Relaxed structures from a DFT study of these cases:
- an N vacancy with added F near the interface of h-BN on monolayer MoS2
- an N vacancy near the interface of h-BN on monolayer MoS2

They can include metastable forms and reference structures, such as a clean host or a free molecule. Learned potentials proposed many of the starting structures, and made any amorphous part.

A periodic cell (B126FMo26N125S52, charge +1, net moment 1 μB), relaxed in HSE06+D3(BJ):
330
Lattice="11.4384 0 0 0 19.8119 0 0 0 16.3476" pbc="T T T"
S 9.547 0.489 1.537
S 6.468 1.254 1.542
S 3.393 2.018 1.536
S 0.306 2.782 1.537
S 8.669 3.54 1.546
S 5.592 4.301 1.548
S 2.511 5.06 1.548
S 2.95 13.428 1.546
S 11.308 14.195 1.55
S 8.227 14.95 1.544
S 5.153 15.717 1.539
S 2.067 16.481 1.536
S 10.427 17.243 1.536
S 7.345 18.01 1.537
S 4.267 18.774 1.537
S 1.187 19.538 1.532
S 10.867 5.823 1.55
S 7.788 6.584 1.553
S 4.712 7.342 1.554
S 1.631 8.104 1.555
S 9.986 8.868 1.556
S 6.909 9.628 1.556
S 3.833 10.387 1.555
S 0.75 11.152 1.556
S 9.107 11.912 1.555
S 6.03 12.669 1.551
Mo 4.706 0.741 3.072
Mo 1.63 1.511 3.061
Mo 9.989 2.265 3.074
Mo 6.91 3.027 3.079
Mo 3.83 3.789 3.078
Mo 0.749 4.551 3.079
Mo 9.109 5.312 3.084
Mo 6.03 6.073 3.086
Mo 2.951 6.833 3.086
Mo 11.308 7.597 3.088
Mo 8.228 8.359 3.089
Mo 5.151 9.119 3.089
Mo 2.071 9.882 3.089
Mo 10.428 10.645 3.09
Mo 7.348 11.406 3.089
Mo 4.272 12.166 3.086
Mo 1.191 12.93 3.086
Mo 9.548 13.691 3.085
Mo 6.468 14.45 3.08
Mo 3.393 15.211 3.067
Mo 0.309 15.977 3.074
Mo 8.662 16.736 3.066
Mo 5.586 17.501 3.071
Mo 2.509 18.264 3.066
Mo 10.864 19.027 3.066
Mo 7.787 19.79 3.071
S 9.549 0.485 4.603
S 6.467 1.247 4.607
S 3.385 2.01 4.604
S 0.312 2.77 4.606
S 8.671 3.532 4.612
S 5.59 4.294 4.615
S 2.51 5.052 4.615
S 10.869 5.816 4.617
S 7.789 6.579 4.62
S 4.711 7.339 4.62
S 1.631 8.101 4.621
S 9.987 8.866 4.622
S 6.909 9.628 4.622
S 3.833 10.39 4.621
S 0.752 11.155 4.621
S 9.107 11.917 4.622
S 6.029 12.678 4.619
S 2.954 13.443 4.614
S 11.31 14.207 4.617
S 8.226 14.965 4.612
S 5.146 15.723 4.607
S 2.081 16.477 4.592
S 10.413 17.246 4.594
S 7.346 18.008 4.603
S 4.264 18.772 4.602
S 1.19 19.552 4.58
F 0.798 17.763 6.887
B 1.026 18.958 7.537
N 2.367 19.297 7.829
N 11.343 19.768 7.822
B 2.642 0.906 7.92
B 0.179 1.379 7.903
N 1.544 1.831 7.899
N 10.524 2.297 7.938
B 1.816 3.248 7.912
N 5.63 3.229 7.947
N 3.178 3.707 7.92
B 10.799 3.715 7.923
N 0.723 4.181 7.914
B 8.348 4.173 7.92
B 5.9 4.646 7.912
N 9.708 4.648 7.918
B 3.448 5.123 7.921
N 7.26 5.115 7.902
B 0.995 5.596 7.939
N 4.809 5.588 7.908
N 2.357 6.062 7.943
B 9.981 6.063 7.932
B 7.531 6.531 7.9
B 5.079 7.002 7.912
N 8.891 7.003 7.924
N 6.44 7.473 7.898
N 3.988 7.944 7.947
B 9.162 8.415 7.946
B 6.709 8.885 7.907
B 4.259 9.354 7.947
N 8.071 9.357 7.923
N 5.618 9.829 7.913
B 8.338 10.766 7.926
B 5.888 11.239 7.908
N 7.248 11.713 7.9
N 4.798 12.188 7.922
B 7.513 13.122 7.916
B 5.072 13.597 7.936
N 8.877 13.592 7.939
N 6.43 14.077 7.928
B 5.082 0.403 8.007
N 8.9 0.391 7.999
N 6.445 0.865 8.021
N 4 1.351 7.98
B 9.166 1.818 7.959
B 6.716 2.285 7.974
B 4.27 2.769 7.951
N 8.077 2.753 7.952
N 11.342 6.533 7.96
B 2.628 7.474 7.968
B 0.175 7.945 7.992
N 1.537 8.414 8.008
N 10.523 8.885 7.993
B 1.808 9.823 8.007
N 3.168 10.297 7.98
B 10.792 10.293 7.994
N 0.716 10.765 8.014
N 9.7 11.237 7.961
B 3.442 11.703 7.958
B 0.988 12.167 7.993
N 2.348 12.647 7.977
B 9.965 12.641 7.96
N 11.331 13.111 7.987
B 2.633 14.042 7.989
B 0.158 14.5 8.029
N 3.976 14.548 7.977
N 1.517 14.989 8.041
B 9.128 14.993 7.99
B 6.697 15.488 7.979
B 4.255 15.957 8.018
N 8.067 15.961 8.01
N 5.608 16.437 8.011
B 5.89 17.851 8.037
B 3.438 18.343 7.963
N 4.798 18.793 8.018
B 9.992 19.28 7.962
B 7.532 19.738 8.035
N 10.515 15.456 8.051
B 1.875 16.32 8.141
N 3.137 16.918 8.065
B 8.336 17.373 8.056
N 9.735 17.848 8.085
N 7.259 18.318 8.054
B 10.682 16.824 8.163
N 5.075 0.393 11.274
B 8.887 0.395 11.279
N 2.623 0.864 11.262
B 6.436 0.866 11.279
N 0.172 1.336 11.261
B 3.986 1.337 11.271
B 1.534 1.809 11.265
N 9.16 1.808 11.27
N 6.709 2.28 11.271
B 10.521 2.281 11.269
N 4.257 2.751 11.268
B 8.07 2.753 11.273
N 1.806 3.222 11.264
B 5.619 3.224 11.272
B 3.168 3.695 11.269
N 10.794 3.694 11.267
B 0.717 4.167 11.268
N 8.342 4.166 11.268
N 5.891 4.638 11.268
B 9.704 4.638 11.269
N 3.44 5.109 11.267
B 7.253 5.11 11.269
N 0.989 5.58 11.267
B 4.802 5.581 11.269
B 2.351 6.053 11.269
N 9.976 6.052 11.267
N 7.525 6.524 11.267
B 11.338 6.524 11.269
N 5.074 6.996 11.267
B 8.887 6.996 11.269
N 2.623 7.467 11.268
B 6.436 7.467 11.269
N 0.172 7.939 11.269
B 3.985 7.939 11.27
B 1.534 8.41 11.272
N 9.159 8.411 11.269
N 6.708 8.883 11.27
B 10.521 8.881 11.273
N 4.257 9.354 11.272
B 8.07 9.353 11.274
N 1.806 9.826 11.274
B 5.619 9.825 11.275
B 3.168 10.296 11.279
N 10.793 10.298 11.276
B 0.717 10.767 11.282
N 8.342 10.77 11.277
N 5.891 11.242 11.279
B 9.704 11.239 11.284
N 3.441 11.713 11.283
B 7.253 11.711 11.285
N 0.99 12.185 11.287
B 4.802 12.183 11.288
B 2.352 12.654 11.293
N 9.977 12.656 11.289
N 7.526 13.128 11.29
B 11.338 13.125 11.297
N 5.075 13.6 11.292
B 8.887 13.598 11.298
N 2.624 14.072 11.293
B 6.437 14.071 11.297
N 0.173 14.543 11.294
B 3.987 14.542 11.299
B 1.535 15.013 11.298
N 9.16 15.015 11.297
N 6.709 15.487 11.296
B 10.521 15.485 11.299
N 4.258 15.959 11.292
B 8.07 15.959 11.302
N 1.807 16.43 11.274
B 5.621 16.431 11.298
B 3.171 16.904 11.29
N 10.794 16.902 11.274
B 0.718 17.376 11.276
N 8.343 17.374 11.29
N 5.892 17.846 11.287
B 9.703 17.848 11.289
N 3.441 18.318 11.274
B 7.253 18.319 11.292
N 0.99 18.789 11.261
B 4.803 18.791 11.284
B 2.352 19.263 11.271
N 9.977 19.261 11.273
N 7.526 19.733 11.279
B 11.339 19.734 11.27
B 5.075 0.394 14.54
N 8.886 0.394 14.548
N 6.436 0.865 14.523
B 0.173 7.942 14.542
N 1.534 8.414 14.525
N 10.522 8.885 14.543
B 1.806 9.828 14.533
B 10.794 10.299 14.55
N 0.717 10.771 14.532
B 5.892 17.848 14.54
N 7.253 18.32 14.521
N 4.803 18.791 14.535
B 7.525 19.735 14.525
B 2.624 0.866 14.603
B 0.172 1.338 14.622
N 3.986 1.337 14.574
N 1.534 1.809 14.631
B 9.159 1.81 14.582
B 6.708 2.28 14.565
N 10.52 2.281 14.618
B 4.258 2.752 14.598
N 8.069 2.752 14.583
B 1.807 3.225 14.631
N 5.619 3.223 14.592
N 3.169 3.696 14.623
B 10.794 3.697 14.625
N 0.717 4.169 14.629
B 8.342 4.168 14.615
B 5.891 4.639 14.62
N 9.705 4.64 14.62
B 3.44 5.112 14.615
N 7.253 5.111 14.628
B 0.99 5.585 14.596
N 4.802 5.584 14.623
N 2.351 6.056 14.589
B 9.978 6.056 14.601
B 7.526 6.527 14.628
N 11.34 6.528 14.572
B 5.074 6.999 14.617
N 8.889 6.998 14.605
B 2.623 7.471 14.563
N 6.436 7.47 14.631
N 3.985 7.943 14.583
B 9.161 8.413 14.587
B 6.709 8.885 14.625
B 4.257 9.357 14.587
N 8.071 9.356 14.611
N 5.618 9.829 14.621
N 3.167 10.3 14.559
B 8.344 10.771 14.616
B 5.891 11.243 14.636
N 9.705 11.242 14.587
B 3.439 11.714 14.594
N 7.254 11.715 14.646
B 0.989 12.185 14.574
N 4.801 12.187 14.632
N 2.35 12.658 14.592
B 9.977 12.657 14.609
B 7.526 13.13 14.645
N 11.338 13.129 14.601
B 5.074 13.602 14.638
N 8.888 13.602 14.635
B 2.623 14.073 14.623
N 6.436 14.075 14.642
B 0.172 14.544 14.627
N 3.985 14.546 14.629
N 1.534 15.017 14.632
B 9.159 15.018 14.624
B 6.709 15.49 14.606
N 10.521 15.49 14.628
B 4.258 15.961 14.606
N 8.07 15.962 14.596
B 1.807 16.433 14.629
N 5.62 16.433 14.576
N 3.169 16.904 14.604
B 10.793 16.905 14.618
N 0.717 17.376 14.625
B 8.342 17.377 14.564
N 9.703 17.849 14.578
B 3.442 18.32 14.581
B 0.99 18.792 14.617
N 2.352 19.262 14.6
B 9.976 19.264 14.579
N 11.337 19.735 14.609

A periodic cell (B126FMo26N125S52), relaxed in HSE06+D3(BJ):
330
Lattice="11.4384 0 0 0 19.8119 0 0 0 16.3476" pbc="T T T"
S 5.379 0.211 1.528
S 2.317 0.978 1.516
S 10.653 1.745 1.515
S 7.576 2.499 1.535
S 4.503 3.26 1.539
S 1.425 4.022 1.537
S 9.779 4.785 1.541
S 6.701 5.541 1.547
S 3.623 6.297 1.546
S 0.542 7.059 1.546
S 8.9 7.821 1.548
S 5.823 8.576 1.546
S 2.742 9.331 1.541
S 11.096 10.097 1.54
S 8.021 10.859 1.538
S 4.946 11.616 1.53
S 1.86 12.371 1.515
S 10.217 13.144 1.518
S 7.141 13.9 1.509
S 4.076 14.679 1.506
S 0.984 15.44 1.498
S 9.337 16.201 1.498
S 6.25 16.976 1.506
S 3.184 17.735 1.514
S 0.104 18.495 1.498
S 8.454 19.259 1.515
Mo 0.545 0.47 3.026
Mo 5.384 13.406 3.049
Mo 2.311 14.163 3.024
Mo 10.661 14.931 3.034
Mo 7.567 15.691 3.023
Mo 4.499 16.459 3.045
Mo 1.423 17.221 3.034
Mo 9.779 17.984 3.033
Mo 8.9 1.219 3.055
Mo 5.819 1.982 3.069
Mo 2.743 2.746 3.066
Mo 11.101 3.509 3.065
Mo 8.021 4.269 3.076
Mo 4.941 5.029 3.08
Mo 1.863 5.791 3.079
Mo 10.222 6.554 3.08
Mo 7.142 7.314 3.082
Mo 4.062 8.072 3.08
Mo 0.982 8.835 3.077
Mo 9.341 9.6 3.077
Mo 6.263 10.358 3.073
Mo 3.183 11.117 3.062
Mo 0.101 11.884 3.059
Mo 8.461 12.647 3.057
Mo 6.699 18.744 3.052
Mo 3.62 19.507 3.055
S 1.006 15.419 4.544
S 9.308 16.195 4.538
S 0.11 18.522 4.543
S 5.378 0.194 4.593
S 2.293 0.96 4.586
S 10.668 1.719 4.584
S 7.583 2.482 4.601
S 4.498 3.246 4.607
S 1.422 4.008 4.604
S 9.785 4.772 4.608
S 6.702 5.535 4.614
S 3.621 6.296 4.614
S 0.543 7.06 4.613
S 8.902 7.825 4.614
S 5.823 8.585 4.613
S 2.743 9.348 4.608
S 11.101 10.115 4.606
S 8.021 10.878 4.604
S 4.942 11.637 4.596
S 1.865 12.404 4.583
S 10.221 13.167 4.587
S 7.14 13.927 4.58
S 4.059 14.679 4.575
S 6.261 16.959 4.577
S 3.174 17.723 4.584
S 8.465 19.243 4.583
F 11.121 16.737 6.491
B 10.264 16.449 7.49
B 3.932 2.364 7.937
B 1.473 2.816 7.946
N 2.834 3.299 7.912
N 0.385 3.761 7.94
B 5.56 4.251 7.933
B 3.101 4.72 7.894
B 0.649 5.185 7.908
N 4.464 5.195 7.898
N 2.009 5.666 7.886
B 9.641 5.652 7.929
B 7.186 6.135 7.918
N 10.999 6.133 7.908
B 4.727 6.616 7.899
N 8.549 6.603 7.912
B 2.273 7.089 7.902
N 6.091 7.083 7.902
N 3.633 7.566 7.908
B 11.263 7.556 7.909
N 1.184 8.038 7.921
B 8.812 8.025 7.9
B 6.353 8.503 7.907
N 10.173 8.504 7.909
B 3.893 8.988 7.943
N 7.718 8.972 7.9
N 5.257 9.45 7.937
B 10.44 9.925 7.941
B 7.983 10.391 7.923
N 9.347 10.868 7.939
N 6.882 11.329 7.946
N 10.117 15.089 7.875
N 7.688 15.566 7.948
N 9.325 17.439 7.886
B 4.763 0.018 7.979
B 2.304 0.468 8.01
N 6.124 0.48 7.992
N 3.664 0.949 7.961
B 11.305 0.861 8.049
N 1.208 1.391 8.001
B 8.846 1.395 8.039
N 10.216 1.836 8.03
B 6.392 1.893 7.99
N 7.757 2.35 8.021
N 5.296 2.834 7.952
B 10.471 3.268 7.983
B 8.018 3.767 7.985
N 9.381 4.227 7.973
N 6.924 4.716 7.951
B 1.447 9.461 7.965
N 2.803 9.944 7.984
N 0.359 10.411 7.986
B 5.518 10.867 7.96
B 3.059 11.371 8.017
B 0.623 11.835 8.026
N 4.426 11.818 8.005
B 9.615 12.287 7.973
B 7.145 12.741 7.966
N 10.976 12.782 8.016
B 4.69 13.232 8.01
N 8.507 13.207 7.98
N 6.055 13.689 7.976
B 11.24 14.209 8.004
B 8.766 14.615 7.956
B 6.331 15.1 7.969
B 3.895 15.594 8.045
N 5.257 16.054 7.989
B 7.97 16.976 7.971
B 5.555 17.463 7.996
N 6.909 17.932 8.01
N 4.49 18.419 7.995
B 9.665 18.828 8.007
B 7.208 19.34 8.011
N 8.581 19.79 8.037
N 1.972 12.338 8.052
B 2.224 13.779 8.082
N 3.604 14.191 8.053
N 1.134 14.781 8.123
N 2.828 16.557 8.111
B 3.148 17.954 8.066
N 2.046 18.864 8.095
N 11.062 19.212 8.105
B 1.433 16.25 8.205
B 0.758 18.243 8.193
N 4.736 0.009 11.296
B 8.549 0.009 11.284
N 2.285 0.481 11.305
B 6.098 0.481 11.286
B 3.647 0.953 11.295
N 11.273 0.952 11.292
B 1.196 1.424 11.293
N 8.821 1.424 11.277
N 6.37 1.896 11.274
B 10.183 1.896 11.28
N 3.919 2.368 11.279
B 7.732 2.368 11.271
N 1.468 2.839 11.28
B 5.281 2.84 11.272
B 2.829 3.311 11.275
N 10.455 3.311 11.271
B 0.378 3.783 11.272
N 8.004 3.783 11.264
N 5.553 4.255 11.264
B 9.366 4.255 11.265
N 3.102 4.726 11.266
B 6.915 4.726 11.262
N 0.651 5.198 11.264
B 4.463 5.198 11.263
B 2.012 5.67 11.264
N 9.638 5.67 11.261
N 7.187 6.141 11.26
B 10.999 6.141 11.263
N 4.736 6.613 11.26
B 8.548 6.613 11.261
N 2.284 7.085 11.262
B 6.097 7.085 11.261
B 3.646 7.556 11.262
N 11.272 7.556 11.263
B 1.195 8.028 11.265
N 8.821 8.028 11.264
N 6.369 8.5 11.264
B 10.182 8.5 11.266
N 3.918 8.971 11.265
B 7.731 8.972 11.267
N 1.467 9.443 11.269
B 5.28 9.443 11.267
B 2.829 9.915 11.271
N 10.454 9.915 11.273
B 0.378 10.387 11.275
N 8.003 10.387 11.273
N 5.552 10.858 11.274
B 9.365 10.858 11.277
N 3.101 11.33 11.278
B 6.914 11.33 11.277
N 0.65 11.802 11.284
B 4.463 11.802 11.281
B 2.012 12.274 11.287
N 9.637 12.274 11.283
N 7.186 12.745 11.284
B 10.999 12.745 11.288
N 4.735 13.217 11.291
B 8.548 13.217 11.284
N 2.284 13.689 11.3
B 6.097 13.689 11.29
B 3.646 14.16 11.303
N 11.272 14.161 11.296
B 1.195 14.632 11.304
N 8.821 14.632 11.285
N 6.37 15.104 11.294
B 10.183 15.105 11.291
N 3.919 15.576 11.312
B 7.732 15.576 11.289
N 1.468 16.048 11.316
B 5.281 16.047 11.305
B 2.83 16.519 11.319
N 10.456 16.519 11.296
B 0.378 16.991 11.306
N 8.004 16.991 11.287
N 5.553 17.462 11.302
B 9.367 17.462 11.29
N 3.103 17.935 11.32
B 6.915 17.934 11.292
N 0.652 18.406 11.313
B 4.464 18.406 11.308
B 2.013 18.878 11.315
N 9.639 18.877 11.29
N 7.187 19.349 11.286
B 11 19.349 11.298
N 8.551 0.008 14.53
B 8.823 1.423 14.513
B 6.372 1.894 14.539
N 10.184 1.895 14.523
N 7.733 2.365 14.506
B 10.456 3.309 14.549
B 8.005 3.78 14.533
N 9.366 4.252 14.543
N 2.832 9.914 14.539
B 3.103 11.329 14.519
B 0.653 11.8 14.54
N 4.464 11.8 14.53
N 2.014 12.271 14.506
B 2.286 13.686 14.531
N 3.647 14.158 14.543
B 4.739 0.007 14.597
B 2.286 0.48 14.617
N 6.101 0.479 14.553
N 3.649 0.951 14.609
B 11.273 0.952 14.565
N 1.196 1.423 14.598
B 3.921 2.365 14.603
B 1.468 2.838 14.606
N 5.283 2.837 14.57
N 2.831 3.309 14.624
N 0.378 3.781 14.591
B 5.555 4.252 14.584
B 3.104 4.724 14.63
N 6.916 4.723 14.564
B 0.652 5.196 14.615
N 4.466 5.195 14.621
N 2.014 5.668 14.636
B 9.639 5.667 14.588
B 7.188 6.138 14.598
N 11.001 6.139 14.611
B 4.737 6.611 14.619
N 8.55 6.61 14.606
B 2.287 7.083 14.618
N 6.099 7.083 14.617
N 3.648 7.556 14.612
B 11.274 7.555 14.614
N 1.198 8.027 14.602
B 8.823 8.026 14.625
B 6.371 8.499 14.615
N 10.185 8.498 14.619
B 3.92 8.971 14.578
N 7.733 8.97 14.629
B 1.47 9.442 14.564
N 5.282 9.443 14.585
B 10.458 9.913 14.6
N 0.381 10.385 14.558
B 8.005 10.385 14.62
B 5.553 10.858 14.571
N 9.368 10.857 14.612
N 6.915 11.329 14.601
B 9.641 12.271 14.602
B 7.188 12.744 14.606
N 11.002 12.742 14.568
B 4.736 13.215 14.55
N 8.55 13.215 14.622
N 6.098 13.687 14.59
B 11.274 14.158 14.58
N 1.197 14.629 14.56
B 8.823 14.63 14.626
B 6.371 15.102 14.612
N 10.185 15.101 14.616
B 3.92 15.572 14.588
N 7.733 15.574 14.632
B 1.469 16.044 14.596
N 5.281 16.045 14.609
N 2.831 16.516 14.607
B 10.457 16.517 14.614
N 0.38 16.989 14.613
B 8.006 16.99 14.612
B 5.555 17.461 14.611
N 9.368 17.462 14.604
B 3.103 17.932 14.625
N 6.917 17.933 14.596
B 0.651 18.405 14.611
N 4.466 18.404 14.617
N 2.014 18.876 14.627
B 9.639 18.877 14.568
B 7.19 19.348 14.557
N 11.001 19.349 14.577

A periodic cell (B126FMo26N125S52), relaxed in HSE06+D3(BJ):
330
Lattice="11.4384 0 0 0 19.8119 0 0 0 16.3476" pbc="T T T"
S 1.292 0.037 1.499
S 9.649 0.803 1.515
S 6.575 1.566 1.526
S 3.506 2.329 1.516
S 0.404 3.094 1.518
S 8.769 3.848 1.538
S 5.697 4.608 1.54
S 2.615 5.368 1.54
S 10.967 6.131 1.544
S 7.89 6.89 1.548
S 4.816 7.648 1.548
S 1.734 8.411 1.548
S 10.09 9.173 1.549
S 7.013 9.93 1.546
S 3.936 10.687 1.541
S 0.853 11.452 1.541
S 9.213 12.21 1.538
S 6.134 12.965 1.528
S 3.051 13.72 1.515
S 11.412 14.494 1.521
S 8.334 15.246 1.508
S 5.263 16.024 1.501
S 2.171 16.788 1.496
S 10.532 17.553 1.497
S 7.446 18.329 1.502
S 4.373 19.089 1.507
Mo 7.893 0.285 3.049
Mo 1.736 1.821 3.03
Mo 6.574 14.755 3.046
Mo 3.501 15.512 3.021
Mo 0.413 16.283 3.036
Mo 8.761 17.042 3.019
Mo 5.69 17.81 3.036
Mo 2.614 18.571 3.03
Mo 10.968 19.335 3.034
Mo 4.812 1.047 3.051
Mo 10.092 2.57 3.059
Mo 7.013 3.332 3.07
Mo 3.935 4.094 3.067
Mo 0.852 4.856 3.068
Mo 9.211 5.618 3.078
Mo 6.133 6.379 3.081
Mo 3.055 7.14 3.079
Mo 11.411 7.904 3.081
Mo 8.331 8.666 3.083
Mo 5.255 9.426 3.08
Mo 2.176 10.189 3.078
Mo 10.533 10.952 3.078
Mo 7.453 11.711 3.073
Mo 4.375 12.47 3.063
Mo 1.295 13.236 3.062
Mo 9.654 13.997 3.058
S 1.3 0.055 4.541
S 2.199 16.77 4.541
S 10.498 17.546 4.542
S 9.657 0.783 4.584
S 6.572 1.545 4.592
S 3.487 2.308 4.586
S 0.419 3.068 4.589
S 8.775 3.831 4.604
S 5.692 4.595 4.608
S 2.614 5.355 4.605
S 10.973 6.12 4.61
S 7.891 6.885 4.614
S 4.814 7.647 4.614
S 1.736 8.412 4.613
S 10.091 9.177 4.614
S 7.012 9.939 4.613
S 3.937 10.703 4.609
S 0.857 11.47 4.607
S 9.213 12.23 4.604
S 6.132 12.99 4.596
S 3.058 13.757 4.585
S 11.415 14.519 4.59
S 8.33 15.277 4.578
S 5.248 16.03 4.569
S 7.451 18.309 4.57
S 4.366 19.073 4.576
F 0.852 18.012 6.498
B 1.014 18.886 7.511
N 8.055 2.647 7.938
N 5.609 3.13 7.929
N 3.155 3.614 7.946
B 8.322 4.069 7.922
B 5.873 4.547 7.906
N 9.681 4.551 7.945
B 3.421 5.027 7.943
N 7.234 5.016 7.899
N 4.782 5.494 7.916
B 7.499 6.434 7.905
B 5.047 6.909 7.913
N 8.859 6.907 7.936
N 6.408 7.379 7.894
N 3.956 7.853 7.941
B 9.126 8.322 7.939
B 6.673 8.795 7.891
B 4.223 9.268 7.921
N 8.034 9.264 7.902
N 5.582 9.742 7.886
N 3.132 10.21 7.937
B 8.298 10.679 7.9
N 9.66 11.142 7.922
B 5.848 11.16 7.888
B 3.4 11.627 7.925
N 7.21 11.63 7.886
B 0.95 12.078 7.949
N 4.758 12.109 7.907
N 2.306 12.566 7.944
B 9.925 12.552 7.938
B 7.478 13.046 7.926
N 8.844 13.508 7.949
N 2.344 19.215 7.905
N 11.332 19.68 7.893
B 5.057 0.292 8.017
N 8.891 0.277 8.01
B 2.62 0.809 7.977
N 6.426 0.755 8.003
B 0.159 1.278 7.965
N 3.982 1.256 8.004
N 1.523 1.744 7.954
B 9.148 1.704 7.97
B 6.694 2.176 7.953
N 10.501 2.201 7.979
B 4.247 2.669 7.959
B 1.792 3.153 7.955
B 10.773 3.615 7.964
N 0.696 4.088 7.964
B 0.966 5.5 7.98
N 2.328 5.968 7.975
B 9.95 5.966 7.958
N 11.311 6.438 7.993
B 2.596 7.381 7.975
B 0.142 7.851 7.995
N 1.504 8.32 7.998
N 10.487 8.79 7.976
B 1.773 9.732 7.968
B 10.755 10.202 7.954
N 0.679 10.668 7.96
N 11.29 13.007 7.958
B 5.024 13.528 7.952
B 2.571 13.982 8.001
N 6.389 13.996 7.96
B 0.119 14.402 8.045
N 3.923 14.47 8.005
B 9.12 14.919 8.028
B 6.655 15.413 8.023
B 3.384 18.23 8.023
B 9.998 19.151 8.004
B 7.523 19.624 8.034
N 1.464 14.908 8.081
N 10.496 15.366 8.098
B 4.148 15.894 8.063
N 8.041 15.87 8.055
N 5.545 16.348 8.058
N 3.002 16.829 8.119
B 8.385 17.27 8.087
N 9.805 17.715 8.118
B 5.873 17.75 8.068
N 7.264 18.206 8.071
N 4.768 18.686 8.051
B 1.585 16.33 8.194
B 10.925 16.728 8.2
N 5.044 0.295 11.288
B 8.857 0.295 11.291
N 2.593 0.767 11.282
B 6.406 0.767 11.287
N 0.142 1.238 11.281
B 3.954 1.238 11.282
B 1.503 1.71 11.279
N 9.129 1.71 11.283
N 6.678 2.182 11.279
B 10.491 2.182 11.279
N 4.227 2.654 11.277
B 8.04 2.654 11.278
N 1.776 3.125 11.274
B 5.589 3.125 11.275
B 3.138 3.597 11.273
N 10.763 3.597 11.273
B 0.686 4.069 11.271
N 8.312 4.069 11.27
N 5.861 4.54 11.268
B 9.674 4.54 11.269
N 3.41 5.012 11.266
B 7.223 5.012 11.266
N 0.959 5.484 11.264
B 4.771 5.484 11.264
B 2.32 5.956 11.263
N 9.946 5.956 11.263
N 7.495 6.427 11.26
B 11.308 6.427 11.262
N 5.044 6.899 11.259
B 8.856 6.899 11.26
N 2.593 7.371 11.259
B 6.405 7.37 11.259
N 0.141 7.843 11.259
B 3.954 7.842 11.259
B 1.503 8.314 11.26
N 9.129 8.314 11.259
N 6.678 8.786 11.259
B 10.49 8.786 11.261
N 4.227 9.258 11.261
B 8.039 9.257 11.261
N 1.776 9.729 11.264
B 5.588 9.729 11.262
B 3.137 10.201 11.267
N 10.763 10.201 11.267
B 0.686 10.672 11.272
N 8.312 10.673 11.267
N 5.861 11.144 11.269
B 9.673 11.144 11.274
N 3.41 11.616 11.277
B 7.222 11.616 11.273
N 0.959 12.088 11.285
B 4.771 12.088 11.278
B 2.32 12.559 11.29
N 9.946 12.559 11.287
N 7.495 13.031 11.284
B 11.307 13.031 11.298
N 5.044 13.503 11.288
B 8.856 13.503 11.294
N 2.593 13.974 11.304
B 6.405 13.975 11.29
N 0.141 14.446 11.314
B 3.954 14.446 11.3
B 1.503 14.917 11.314
N 9.129 14.917 11.307
N 6.678 15.389 11.297
B 10.49 15.389 11.315
N 4.226 15.861 11.303
B 8.04 15.861 11.304
N 1.776 16.332 11.315
B 5.588 16.333 11.299
B 3.137 16.805 11.305
N 10.763 16.804 11.316
B 0.686 17.277 11.308
N 8.312 17.276 11.304
N 5.861 17.748 11.296
B 9.674 17.749 11.306
N 3.409 18.22 11.297
B 7.223 18.22 11.297
N 0.959 18.691 11.298
B 4.771 18.692 11.294
B 2.319 19.163 11.291
N 9.947 19.164 11.297
N 7.495 19.636 11.291
B 11.309 19.634 11.291
B 0.959 5.482 14.544
N 2.32 5.954 14.541
N 11.308 6.425 14.523
B 2.592 7.369 14.536
B 0.141 7.84 14.517
N 1.502 8.312 14.511
N 10.491 8.782 14.536
B 1.774 9.726 14.546
B 6.678 15.388 14.548
N 8.039 15.86 14.544
N 5.589 16.331 14.52
B 8.311 17.275 14.534
B 5.861 17.746 14.511
N 7.222 18.218 14.506
N 4.772 18.688 14.529
B 7.494 19.632 14.541
B 5.043 0.291 14.558
N 8.855 0.292 14.573
B 2.593 0.763 14.61
N 6.404 0.763 14.557
B 0.141 1.236 14.625
N 3.954 1.235 14.595
N 1.503 1.708 14.629
B 9.128 1.707 14.604
B 6.677 2.178 14.599
N 10.49 2.18 14.62
B 4.226 2.651 14.609
N 8.039 2.65 14.611
B 1.775 3.123 14.606
N 5.588 3.122 14.617
N 3.137 3.595 14.604
B 10.763 3.595 14.599
N 0.686 4.067 14.581
B 8.312 4.066 14.614
B 5.86 4.538 14.622
N 9.674 4.538 14.592
B 3.409 5.011 14.584
N 7.223 5.01 14.623
N 4.77 5.482 14.605
B 9.947 5.953 14.562
B 7.495 6.425 14.61
B 5.043 6.897 14.599
N 8.857 6.896 14.577
N 6.405 7.368 14.616
N 3.953 7.84 14.569
B 9.13 8.311 14.572
B 6.678 8.783 14.62
B 4.225 9.255 14.59
N 8.04 9.254 14.609
N 5.587 9.726 14.626
N 3.136 10.198 14.578
B 10.763 10.197 14.564
N 0.685 10.669 14.561
B 8.312 10.669 14.618
B 5.86 11.142 14.633
N 9.674 11.141 14.602
B 3.409 11.613 14.609
N 7.222 11.614 14.638
B 0.958 12.084 14.603
N 4.771 12.085 14.628
N 2.319 12.556 14.615
B 9.945 12.557 14.617
B 7.495 13.03 14.616
N 11.307 13.028 14.623
B 5.044 13.501 14.607
N 8.856 13.501 14.614
B 2.593 13.972 14.619
N 6.406 13.974 14.591
B 0.141 14.444 14.629
N 3.955 14.444 14.597
N 1.503 14.916 14.629
B 9.128 14.917 14.592
N 10.489 15.388 14.611
B 4.228 15.859 14.562
B 1.776 16.331 14.611
N 3.139 16.802 14.574
B 10.762 16.803 14.6
N 0.686 17.274 14.615
N 9.672 17.746 14.566
B 3.41 18.217 14.567
B 0.958 18.689 14.615
N 2.321 19.16 14.603
B 9.944 19.161 14.585
N 11.306 19.632 14.62
